| formula | system | functional | remark | result |
|---|---|---|---|---|
| gaseous Rh(acac) | acac: acetylacetonate | ωB97X-D3(BJ) | a ground state's spin is unsure | μ_tot 0.15 D |
| isolated neutral Rb–Ba diatomic system | lowest electronic state found, positive if the Ba end is positive | scalar-relativistic r²SCAN | - | μ(R = 2.4 Å) -1.50 D; μ(R = 2.6 Å) -1.77 D; μ(R = 2.8 Å) -2.12 D; μ(R = 3 Å) -2.46 D; μ(R = 3.25 Å) -2.89 D; μ(R = 3.5 Å) -3.29 D |
| gaseous WOF | name: fluorooxotungsten | ωB97M-V without VV10//ωB97X-D3(BJ) | - | μ_tot 1.59 D |
| isolated neutral Ba–Lu diatomic system | lowest electronic state found, positive if the Lu end is positive | scalar-relativistic r²SCAN | - | μ(R = 0.9 Å) -5.44 D; μ(R = 1 Å) -4.27 D; μ(R = 1.1 Å) -2.93 D; μ(R = 1.2 Å) -0.68 D; μ(R = 1.3 Å) -1.13 D; μ(R = 1.4 Å) -1.13 D |
| gaseous ZrCl4(C2H4) | name: tetrachloro(ethylene)zirconium | ωB97M-V without VV10//ωB97X-D3(BJ) | - | μ_tot 3.13 D |
| gaseous AsH2Br | name: bromoarsine | ωB97M-V without VV10//ωB97X-D3(BJ) | - | μ_tot 1.89 D |
| gaseous SiH2ClSiHCl2 | - | ωB97X-D3(BJ) | - | μ_tot 1.10 D |
| gaseous GeCl2(PMe3) | - | PBE0-D3(BJ) | - | molecular dipole 6.81 D; highest occupied molecular orbital (HOMO) energy -6.55 eV; computed HOMO–LUMO gap 5.73 eV; zero-point vibrational energy 306.7 kJ/mol; entropy at 298 K and standard pressure 455 J/(mol K); harmonic ν̃ of the most intense IR band 976 1/cm |